- Hg2MgPbS3Te (space group P1, #1): PET-MAD-S 1.6 (machine-learned potential) (remark: doubtful: the cell and its end members may not have kept one structure) mixing enthalpy with respect to I-4 PbHg2MgTe4 and I-4 PbHg2MgS4 -11.63 meV/atom